orthorhombic CsBaI$_{3}$ (0 1 0) in Pnma, No. 62, 10.5 Å film by PBEsol+D3(BJ) (remark: doubtful: it includes the strain energy of another functional's geometry) → surface energy 0.3 J/m²
orthorhombic nickel monogermanide (1 0 0), 10.6 Å film by r2SCAN+rVV10 → surface energy 2.2 J/m²
anatase titanium(IV) oxide (1 1 0) in I4$_{1}$/amd, No. 141, 4.0 Å film by Buckingham (force field) → surface energy 2.2 J/m² [experiment: TiO2 (anatase, I41/amd): mean surface energy 0.74 J/m² (anhydrous surface)]
L12 TaCo$_{3}$ (1 1 1), 10.5 Å film by EAM (force field) → surface energy 2.1 J/m²
CoFe in R-3m, (11-20) surface, 7.5 Å film by WC (remark: doubtful: it includes the strain energy of another functional's geometry) → surface energy 2.7 J/m²
trigonal ordered In$_{0.5}$Ga$_{0.5}$Sb (11$\bar{2}$0) in P3m1, No. 156, 6.7 Å film by PBE+D3(BJ) (remark: doubtful: it includes the strain energy of another functional's geometry) → surface energy 0.5 J/m²
rhombohedral WSiC$_{2}$ (11$\bar{2}$0) in R3m, No. 160, 6.2 Å film by DFT (PBE) → surface energy 1.9 J/m²
tetragonal CoNiAl$_{2}$ (1 0 0) in I4/mmm, No. 139, 6.1 Å film by PET-OMat-S (machine-learned potential) → surface energy 1.8 J/m²
orthorhombic AuCuSn$_{2}$ (0 1 0) in Imm2, No. 44, 16.0 Å film by PET-OMat-S (machine-learned potential) → surface energy 0.9 J/m²
Nb2CN in P3m1, (11-20) surface, 6.5 Å film by DFT (PBE) (remark: doubtful: it includes the strain energy of another functional's geometry) → surface energy 1.5 J/m²
D023 hafnium trialuminide (1 0 0), 4.0 Å film by MACE-MPA-0 (machine-learned potential) → surface energy 1.6 J/m²
orthorhombic VWSi$_{4}$ (0 1 0) in Cmmm, No. 65, 11.7 Å film by DFT-LDA (remark: doubtful: it includes the strain energy of another functional's geometry) → surface energy 2.6 J/m²
Ga3P2Sb in Imm2, (010) surface, 18.2 Å film by DFT (PBEsol) (remark: doubtful: it includes the strain energy of another functional's geometry) → surface energy 0.8 J/m²
stishovite (SiO2) in P42/mnm, (100) surface, 8.5 Å film by DFT-LDA → surface energy 1.7 J/m² [experiment: SiO2 (phase not stated): mean surface energy 0.287 J/m² (surface free energy in vacuo)]
orthorhombic Hg$_{2}$ZnTe$_{3}$ (0 1 0) in Imm2, No. 44, 6.9 Å film by PBEsol+D3 → surface energy 0.4 J/m²
rhombohedral silver indium ditelluride (11$\bar{2}$0) in R3m, No. 160, 6.6 Å film by PW91 (remark: doubtful: it includes the strain energy of another functional's geometry) → surface energy 0.1 J/m²
orthorhombic Ag$_{3}$Sn (1 0 0), 9.8 Å film by PET-MAD-S 1.6 (machine-learned potential) → surface energy 0.7 J/m²
orthorhombic BaSbBr (0 1 0) in Fdd2, No. 43, 10.2 Å film by DFT (PBEsol) → surface energy 0.3 J/m²
orthorhombic WRuO$_{4}$ (1 0 0) in Cmmm, No. 65, 6.8 Å film by DFT (PBEsol) → surface energy 1.3 J/m²
PTaC2 in R3m, (11-20) surface, 15.2 Å film by r2SCAN+SOC (remark: doubtful: it includes the strain energy of another functional's geometry) → surface energy 0.7 J/m²
orthorhombic Ti$_{2}$SnGeO$_{8}$ (0 0 1) in Immm, No. 71, 9.8 Å film by DFT (PBE) (remark: doubtful: it includes the strain energy of another functional's geometry) → surface energy 0.6 J/m²
rock-salt muriate of potash (0 0 1), 12.5 Å film by r2SCAN meta-GGA (remark: doubtful: it includes the strain energy of another functional's geometry) → surface energy 0.1 J/m² [experiment: surface energy 0.11 J/m² (single crystal, (001) face, 298 K, in air, cleavage)]
rhombohedral zinc germanium dinitride (11$\bar{2}$0) in R3m, No. 160, 4.8 Å film by DFT (PBE) (remark: doubtful: it includes the strain energy of another functional's geometry) → surface energy 1.2 J/m²
trigonal Si$_{3}$C (11$\bar{2}$0) in P3m1, No. 156, 5.1 Å film by Tersoff (force field) → surface energy 1.1 J/m²